First-principles data

When NaH2N in P-421m is calculated with HSE06+BSE, the binding energy E<sub>b</sub> of the lowest-energy direct exciton is 0.879 eV, the lowest bright exciton energy is 3.182 eV and the n(589 nm) with excitonic effects is 1.852.
We ran r2SCAN on HfZr<sub>4</sub>TaN<sub>6</sub> in P3m1, no. 156 and found that its theoretical density is 9.564 g cm⁻³, its average nearest-neighbour interatomic distance is 2.256 Å, its cell parameter a is 3.135 Å, its c-axis length is 16.49 Å and its ⟨d<sub>NN</sub>⟩ (Ta site, 6-fold coordination) is 2.229 Å.
When LiCu<sub>2</sub>Ge in Fm-3m, no. 225 is calculated with r²SCAN+rVV10, the electronic density of states near the Fermi level (within about 0.2 eV) is 0.223 states/eV per atom, the Fermi velocity averaged over the Fermi surface is 11.10 10⁵ m/s, the ħω_p (directional average) is 7.736 eV and the direction-averaged ρλ is 9.336 10⁻¹⁶ Ω m².
We ran LDA on magnesium boron nitride in P4/mmm, no. 123 (+3% biaxial strain in the (001) plane, other dimensions held) and found that its elastic strain energy is 17.49 meV per atom and its half-trace of the in-plane stress tensor (compression negative) is 8.244 GPa.
We ran HSE06 on cadmium silicon phosphide chalcopyrite (+0.5% uniaxial strain along [100]) and found that its c-axis length is 10.46 Å, its theoretical density is 3.950 g cm⁻³, its average nearest-neighbour interatomic distance is 2.334 Å, its distance from silicon to the closest atom in its first coordination shell is 2.255 Å, its maximum first-shell bond length around silicon is 2.257 Å and its ⟨ε<sub>⊥</sub>⟩ is -0.170 %. Experiment gives unstrained CdSiP2 (chalcopyrite, I-42d) a = 5.678, c = 10.431 Å (298 K) and a density of 3.97 g/cm³ (pycnometric).
When ordered Hg<sub>0.25</sub>Zn<sub>0.75</sub>Te<sub>0.25</sub>S<sub>0.75</sub> in Cm, no. 8 is calculated with PBEsol, the V/N is 22.7 Å3/atom.
When Pt<sub>3</sub>Li<sub>2</sub> in P-3m1, no. 164 (on the lattice of Pt3Ag2) is calculated with MS0, the electronic density of states near the Fermi level (within about 0.2 eV) is 0.427 states/eV per atom.
We ran LDA on ordered Al<sub>0.4</sub>In<sub>0.2</sub>Ga<sub>0.4</sub>As in Cm, no. 8 (+2.4% biaxial strain in the (010) plane) (remark: doubtful: the gap is so narrow that the bands may be crossed or inverted) and found that its calculated minimum vertical band gap is 0.124 eV.
When Y3Zr3SbAs5 in Cm is calculated with HSE12, the electronic density of states near the Fermi level (within about 0.4 eV) is 0.338 states/eV per atom and the YZrSb<sub>2</sub>–YZrAs<sub>2</sub> mixing energy (R-3m endmembers as reference) is 16.02 meV per atom.
When HfMoS<sub>3</sub>Te in P3m1, no. 156 is calculated with HSE06+D3(BJ), the V/N is 19.7 Å3/atom.
When ScAgSeTe in R-3m, no. 166 is calculated with PBEsol, the V/N is 23.8 Å3/atom.
We ran HISS on α′-Ag3In in Pm-3m (+1.12% shear strain between [001] and [110]) and found that its minimum optical phonon frequency ω<sub>min</sub> at the Γ point (imaginary modes negative) is 94.55 cm⁻¹.